DFT results

1. LaNi (Cmcm), +2% biaxial strain in the (001) plane: PBEsol average DOS within approximately ±0.2 eV of the Fermi level 0.872 states/eV per atom, mean Fermi speed 3.829 10⁵ m/s, strain energy 2.894 meV per atom, ⟨σ$_{∥}$⟩ (tension positive) 1.006 GPa
2. Pt$_{6}$AgAu (P4/mmm), ε$_{biax}$ = +1.5% in the (001) plane: r2SCAN-L average DOS within approximately ±0.2 eV of the Fermi level 0.957 states/eV per atom, ⟨σ$_{∥}$⟩ (tension positive) 2.434 GPa
3. UPt (Cmcm): PBEsol+SOC (remark: doubtful) average DOS within approximately ±0.2 eV of the Fermi level 2.428 states/eV per atom, largest absolute orbital contribution to an atom's magnetic moment 0.405 μB
4. tantalum(IV) telluride (Fmm2): HSE06+D3(BJ) average DOS within approximately ±0.2 eV of the Fermi level 0.681 states/eV per atom, mean Fermi speed 3.505 10⁵ m/s
5. Ir$_{3}$NiCu$_{2}$ (P4mm): r²SCAN average DOS within approximately ±0.2 eV of the Fermi level 0.911 states/eV per atom
6. gupeiite (triiron silicide): HSEsol average DOS within approximately ±0.2 eV of the Fermi level 0.625 states/eV per atom, spin polarization ratio near the Fermi energy -62.13 %, largest local magnetic moment (spin contribution) 2.879 μB; vs lab value: ordered moment = 2.23 μB (DO3, for Fe, D site, 8 nearest Fe neighbours, neutron diffraction)
7. Os$_{4}$Pd$_{5}$ (I4/mmm): r²SCAN average DOS within approximately ±0.2 eV of the Fermi level 1.056 states/eV per atom, modulus of rigidity (Hill average) 119.8 GPa, Hill-averaged Young's modulus 311.7 GPa, C11 391.6 GPa, C12 172.0 GPa, C13 202.1 GPa
8. Mo3Al2 (P4/mbm), at 10 GPa: PBEsol average DOS within approximately ±0.2 eV of the Fermi level 0.794 states/eV per atom